First-principles data

According to r²SCAN, hexagonal zirconium monophosphide (#194) has a Drude plasma frequency calculated with r2SCAN of 3.21 eV, a ρ(300 K) for 8 nm × 8 nm wire from r2SCAN of 46.8 μΩ-cm, a ρph(77 K) from Ziman's formula with r2SCAN of 3.49 μΩ-cm, a r2SCAN relative temperature coefficient of the electron-phonon resistivity, d(ln ρ)/dT, at 300 K of 0.39 % per K, a τ_Drude (300 K, r2SCAN) of 16.0 fs and a ratio of the largest to the smallest principal resistivity calculated with r2SCAN of 1.74. According to r²SCAN, LiPtH2 (P4/mmm) has a Drude plasma frequency calculated with r2SCAN of 7.99 eV, a ρ(300 K) for 8 nm × 8 nm wire from r2SCAN of 7.1 μΩ-cm, a ρph(77 K) from Ziman's formula with r2SCAN of 0.25 μΩ-cm, a r2SCAN relative temperature coefficient of the electron-phonon resistivity, d(ln ρ)/dT, at 300 K of 0.56 % per K, a τ_Drude (300 K, r2SCAN) of 19.2 fs and a ratio of the largest to the smallest principal resistivity calculated with r2SCAN of 2.66. At the r²SCAN level, orthorhombic Li4RhGe (#71) shows a Drude plasma frequency calculated with r2SCAN of 4.66 eV, a ρ(300 K) for 8 nm × 8 nm wire from r2SCAN of 15.7 μΩ-cm, a ρph(77 K) from Ziman's formula with r2SCAN of 2.23 μΩ-cm, a r2SCAN relative temperature coefficient of the electron-phonon resistivity, d(ln ρ)/dT, at 300 K of 0.382 % per K, a τ_Drude (300 K, r2SCAN) of 13.9 fs and a ratio of the resistivity along the least conductive direction to that along the most conductive of 3.71. According to r²SCAN, cubic ScRh3B (#221) has a Drude plasma frequency calculated with r2SCAN of 3.72 eV, a ρ(300 K) for 8 nm × 8 nm wire from r2SCAN of 45.0 μΩ-cm, a ρph(77 K) from Ziman's formula with r2SCAN of 4.50 μΩ-cm, a r2SCAN relative temperature coefficient of the electron-phonon resistivity, d(ln ρ)/dT, at 300 K of 0.37 % per K, a τ_Drude(300 K) of 12.7 fs and a ratio of the largest to the smallest principal resistivity calculated with r2SCAN of 1. At the r²SCAN level, orthorhombic CaTi2N3 (#71) shows a Drude plasma frequency calculated with r2SCAN of 2.90 eV, a ρ(300 K) for 8 nm × 8 nm wire from r2SCAN of 52.4 μΩ-cm, a ρph(77 K) from Ziman's formula with r2SCAN of 2.72 μΩ-cm, a r2SCAN relative temperature coefficient of the electron-phonon resistivity, d(ln ρ)/dT, at 300 K of 0.487 % per K, a τ_Drude(300 K) of 12.0 fs and a ratio of the largest to the smallest principal resistivity calculated with r2SCAN of 2.63. According to r²SCAN, Rh3InPbS2 (R-3m) has a Drude plasma frequency calculated with r2SCAN of 1.99 eV, a ρ(300 K) for 8 nm × 8 nm wire from r2SCAN of 108.2 μΩ-cm, a ρph(77 K) from Ziman's formula with r2SCAN of 14.02 μΩ-cm, a r2SCAN relative temperature coefficient of the electron-phonon resistivity, d(ln ρ)/dT, at 300 K of 0.36 % per K, a τ_Drude(300 K) of 16.0 fs and a ratio of the largest to the smallest principal resistivity calculated with r2SCAN of 2.19. At the r²SCAN level, hexagonal BaNi2Ge (#194) shows a Drude plasma frequency calculated with r2SCAN of 4.89 eV, a ρ(300 K) for 8 nm × 8 nm wire from r2SCAN of 19.7 μΩ-cm, a ρph(77 K) from Ziman's formula with r2SCAN of 3.89 μΩ-cm, a r2SCAN relative temperature coefficient of the electron-phonon resistivity, d(ln ρ)/dT, at 300 K of 0.35 % per K, a τ_Drude (300 K, r2SCAN) of 9.9 fs and a ratio of the resistivity along the least conductive direction to that along the most conductive of 28.31. According to r²SCAN, hexagonal Re2N (#194) has a Drude plasma frequency calculated with r2SCAN of 5.42 eV, a ρ(300 K) for 8 nm × 8 nm wire from r2SCAN of 30.3 μΩ-cm, a ρph(77 K) from Ziman's formula with r2SCAN of 2.72 μΩ-cm, a r2SCAN relative temperature coefficient of the electron-phonon resistivity, d(ln ρ)/dT, at 300 K of 0.40 % per K, a τ_Drude (300 K, r2SCAN) of 7.6 fs and a ratio of the largest to the smallest principal resistivity calculated with r2SCAN of 1.04. According to r²SCAN, tetragonal NiPdZn2 (#123) has a Drude plasma frequency calculated with r2SCAN of 6.65 eV, a ρ(300 K) for 8 nm × 8 nm wire from r2SCAN of 13.2 μΩ-cm, a ρph(77 K) from Ziman's formula with r2SCAN of 0.80 μΩ-cm, a τ_Drude (300 K, r2SCAN) of 24.0 fs, a ratio of the resistivity along the least conductive direction to that along the most conductive of 1.47 and an electrical resistivity due to phonon scattering at 300 K along the least resistive direction of 3.62 μΩ-cm. According to r²SCAN, orthorhombic ScSiH (#63) has a Drude plasma frequency calculated with r2SCAN of 3.54 eV, a ρ(300 K) for 8 nm × 8 nm wire from r2SCAN of 33.9 μΩ-cm, a ρph(77 K) from Ziman's formula with r2SCAN of 1.89 μΩ-cm, a r2SCAN relative temperature coefficient of the electron-phonon resistivity, d(ln ρ)/dT, at 300 K of 0.454 % per K, a τ_Drude (300 K, r2SCAN) of 20.2 fs and a ratio of the resistivity along the least conductive direction to that along the most conductive of 2.06. According to r²SCAN, tetragonal CaRu2As2 (#139) has a Drude plasma frequency calculated with r2SCAN of 3.82 eV, a ρ(300 K) for 8 nm × 8 nm wire from r2SCAN of 31.6 μΩ-cm, a ρph(77 K) from Ziman's formula with r2SCAN of 3.82 μΩ-cm, a r2SCAN relative temperature coefficient of the electron-phonon resistivity, d(ln ρ)/dT, at 300 K of 0.36 % per K, a τ_Drude(300 K) of 15.0 fs and a ratio of the largest to the smallest principal resistivity calculated with r2SCAN of 1.76. At the r²SCAN level, tetragonal SrRhH2 (#123) shows a Drude plasma frequency calculated with r2SCAN of 5.24 eV, a ρ(300 K) for 8 nm × 8 nm wire from r2SCAN of 5.6 μΩ-cm, a ρph(77 K) from Ziman's formula with r2SCAN of 0.55 μΩ-cm, a r2SCAN relative temperature coefficient of the electron-phonon resistivity, d(ln ρ)/dT, at 300 K of 0.57 % per K, a τ_Drude (300 K, r2SCAN) of 44.3 fs and a ratio of the resistivity along the least conductive direction to that along the most conductive of 4.31.